{"formula": "LaPdNiGe2", "sg": "P4/nmm", "xc": "DFT (PBEsol)", "remark": "without LO-TO splitting", "top optical phonon [cm⁻¹]": 252}
{"formula": "magnesium selenate", "sg": "I-4", "case": "substitutional vanadium on the selenium site, 1 in every 8 substituted", "xc": "r2SCANh", "theoretical widest gap near the Fermi level [eV]": 4.692, "theoretical gap between filled and empty levels [eV]": 0.000, "net spin moment of the cell [μB]": 1, "largest spin moment on one atom [μB]": 0.261}
{"formula": "CaAuAl4Ge2", "sg": "R-3m", "xc": "HSE06 hybrid DFT", "density of states within about 0.4 eV of the Fermi level [states/eV per atom]": 0.154}
{"formula": "rock-salt plutonium monobismuthide", "xc": "DFT (PBEsol)", "remark": "not the ground state", "lattice constant a [Å]": 6.303, "density [g/cm³]": 12.02, "mean distance to the nearest neighbour [Å]": 3.152, "shortest distance between two atoms [Å]": 3.152, "experiment": "a = 6.35 Å (NaCl type, X-ray diffraction), density = 11.62 g/cm³ (NaCl type, X-ray density, X-ray diffraction)"}
{"formula": "CdZn4S2Te3", "sg": "R3m", "xc": "PBEsol+D3(BJ)", "hole mass (harmonic mean over directions) [m_e]": 0.220}
{"formula": "Ga6P5Sb(010) surface", "sg": "Cm", "case": "11.7 Å thin film", "xc": "mBEEF", "electron affinity [eV]": 4.32}
{"formula": "CaBi2S4", "sg": "R-3m", "case": "two-dimensional crystal, 1L", "xc": "r2SCAN+D3(BJ)", "electron affinity [eV]": 4.73}
{"formula": "La4Bi3Te", "sg": "I4/mmm", "case": "substitutional germanium on the bismuth site (site 1 of 2), 1 in every 12 substituted", "xc": "r2SCAN+rVV10", "density of states within about 0.4 eV of the Fermi level [states/eV per atom]": 0.286}